* Al(Me-amd)Cl adsorbed on Al-terminated NiAl(100), Me-amd: N,N'-dimethylacetamidinate: r2SCAN+rVV10//rev-vdW-DF2 (remark: the same calculation in rev-vdW-DF2 missed its lab check) formation energy E_f with respect to solid aluminum and gaseous CH4, NH3, HCl and H2 -0.23 eV